Formula  Symmetry  System  Functional  Remark  Vacuum work function [eV]
Mn₃B₂  P4/mbm  (101) slab, 6.4 Å slab  PBEsol  -  4.35
Pd₂NiSn₄  R3̄m  (101̄1) slab, 10.8 Å slab  PBEsol  -  4.39
AuZn  P2₁3  (001) slab, 7.5 Å slab  vdW-DF3-opt1  -  4.93
V4GaGeC2  P-6m2  (11-20) surface, 5.9 Å film  LDA  -  4.28
Ir₂Pd₃  R3̄m  (101̄1) slab, 9.4 Å slab  PBEsol  -  5.16
Ti₃AuAl₂  Cmmm  (010) slab, 11.7 Å slab  BLYP  -  3.72
SrZn₂  -  (101̄1)-oriented film, approximately 14 Å thick  PBEsol  -  2.62
MnNiN₂  I4̄2d  (110) slab, 7.5 Å slab  r²SCAN+rVV10  -  5.08
TiWNi₂Si₂  P2₁/m  (100) slab, 12.1 Å slab  r2SCAN  -  2.90
Fe2Ge  P-62m  (10-10) surface, 22.8 Å film  PBEsol  -  4.76
TaPt₅  C2/m  (010) slab, 7.8 Å slab  mBEEF  -  5.35
Hf4CuGa  P4/mcc  (101) surface, 8.1 Å film  r²SCAN+SOC  -  3.73
HfTiNi2  P21/m  (100) surface, 9.5 Å film  HSE06  -  4.06
Ni₃Cu  P4/mmm  (110) slab, 3.5 Å slab  r²SCAN+SOC  -  4.91
TiMnIrSn  F-43m  (110) surface, 4.4 Å film  r2SCAN  doubtful  4.38
Mn₃Co₄Ga  I4/mmm  (100) slab, 7.9 Å slab  PBEsol  -  4.81